Simulation summary

Te<sub>2</sub>O<sub>4</sub>I(101) surface [P-1] by r2SCAN+rVV10 → surface energy 0.2 J/m2
Y<sub>3</sub>AlSb<sub>4</sub> [Pmn2<sub>1</sub>] by r2SCAN+rVV10 → crystal density 5.47 g cm⁻³, energy above the lowest-energy combination of other phases 30 meV atom⁻¹, cohesive energy of the solid 4.58 eV atom⁻¹, D(E<sub>F</sub>) 0.10 per eV per atom
MgHf<sub>2</sub>O<sub>5</sub> [Cmcm] by DFT-r2SCAN → crystal density 7.23 g cm⁻³, energy above the lowest-energy combination of other phases 42 meV atom⁻¹, cohesive energy of the solid 7.13 eV atom⁻¹
AgCu2PO4 [P4/nmm] by r2SCAN+rVV10 → net magnetic moment μ 0.0 μB per atom
CdHf<sub>2</sub>O<sub>5</sub>(11-1) surface [Cc] by DFT-r2SCAN → surface energy 1.3 J/m2
KSrNbMoO6 [Fddd] by DFT-r2SCAN → net magnetic moment μ 0.0 μB per atom
BaMoS<sub>3</sub> [P2<sub>1</sub>/m] by DFT-r2SCAN → crystal density 4.06 g cm⁻³, energy above the lowest-energy combination of other phases 79 meV atom⁻¹, cohesive energy of the solid 4.78 eV atom⁻¹
Fe<sub>3</sub>CrO<sub>6</sub> [Ia-3], transition: Néel by HSE06 fit to orders → Curie-Weiss temperature from HSE06 energy mapping -499 K